First-principles data

When ordered Rb0.5Na0.5PbCl3 (space group No. 123) (pressure: 1.5 GPa) is calculated with DFT (LDA), the atomic volume is 31.6 Å³/atom.
When Nb2CSi (space group R-3m) is calculated with DFT (PBE), the atomic volume is 14.3 Å³/atom.
When Sn3Sb4 (space group P63/m) is calculated with DFT (PBEsol), the atomic volume is 28.0 Å³/atom.
When Si2CO6 (space group No. 5) (uniaxial strain ∥ [010]: -1.2%) is calculated with MACE-MPA-0 (machine-learned potential), the atomic volume is 10.7 Å³/atom.